{"formula": "ordered Ga0.5Al1.5O3", "sg": "No. 146", "case": "v_Ga⁰ center, 40-atom cell, μi = μi(pure element)", "xc": "DFT-PBEsol", "defect formation energy [eV]": 9.07}
{"formula": "Ni1 Pt1 Te2", "sg": "No. 160", "case": "Ni_Pt⁰ center, referenced to the elemental phases, 28 atoms per supercell, biaxial ε∥ = +1.5% in (0001)", "xc": "DFT-PBE", "remark": "doubtful: it includes the strain energy of another functional's geometry", "defect formation energy [eV]": 0.32}
{"formula": "Cu4 Ni1", "case": "slab cut parallel to the (001) plane, parent-cubic {311} orientation, with a thickness of about 11 Å", "xc": "BLYP", "N(E) within ~0.2 eV of EF [states/eV per atom]": 0.480}
{"formula": "Mo1 S1 Se3 W1", "sg": "No. 156", "case": "Se_W⁰ center, referenced to the elemental phases, 24 atoms per supercell, biaxial ε∥ = -2% in (0001)", "xc": "PET-OMat-S+D3(BJ) (machine-learned potential)", "defect formation energy [eV]": 5.13}